DFT results

Crystal  Space group  Functional  Result
Y3MnInS7  P63  r2SCAN  mean Bader charge (Y) 2.06 e; mean Bader charge (Mn) 1.21 e; mean Bader charge (In) 1.35 e; mean Bader charge (S) -1.25 e
Sr3Ga8Ti3O20  P-1  r2SCAN+U  mean Bader charge (Sr) 1.69 e; mean Bader charge (Ga) 1.93 e; mean Bader charge (Ti) 2.18 e; mean Bader charge (O) -1.35 e
BaGdAgSe3  Cmcm  r2SCAN+rVV10  mean Bader charge (Ag) 0.12 e; mean Bader charge (Ba) 1.46 e; mean Bader charge (Gd) 1.85 e; mean Bader charge (Se) -1.15 e
Fr2HgTe2  C2/m  r2SCAN+rVV10  mean Bader charge (Fr) 0.77 e; mean Bader charge (Hg) 0.00 e; mean Bader charge (Te) -0.77 e
Y4Sn2Ge  C2/m  r2SCAN  mean Bader charge (Y) 1.52 e; mean Bader charge (Sn) -1.92 e; mean Bader charge (Ge) -2.24 e
Ca2Au3GaGe4  P-4m2  r2SCAN  mean Bader charge (Ca) 1.46 e; mean Bader charge (Au) -0.97 e; mean Bader charge (Ga) 0.26 e; mean Bader charge (Ge) -0.07 e
Ag6S2F3  P-1  r2SCAN  mean Bader charge (Ag) 0.59 e; mean Bader charge (S) -0.62 e; mean Bader charge (F) -0.76 e
Rb3YU2Te6  C2/m  r2SCAN+rVV10  mean Bader charge (Rb) 0.78 e; mean Bader charge (Y) 1.88 e; mean Bader charge (U) 1.73 e; mean Bader charge (Te) -1.28 e
Pd4AlSn  Pnma  r2SCAN  mean Bader charge (Pd) -0.65 e; mean Bader charge (Al) 1.90 e; mean Bader charge (Sn) 0.70 e
SrAuScTe3  P2_1/m  r2SCAN+rVV10  mean Bader charge (Sr) 1.47 e; mean Bader charge (Au) -0.36 e; mean Bader charge (Sc) 1.70 e; mean Bader charge (Te) -0.94 e
VO(PO4) (vanadyl phosphate)  C2/c  r2SCAN  mean Bader charge (V) 2.46 e; mean Bader charge (P) 3.90 e; mean Bader charge (O) -1.27 e
Bi3SbSe3  P2_1/m  r2SCAN+rVV10  mean Bader charge (Bi) 0.88 e; mean Bader charge (Sb) -0.45 e; mean Bader charge (Se) -0.73 e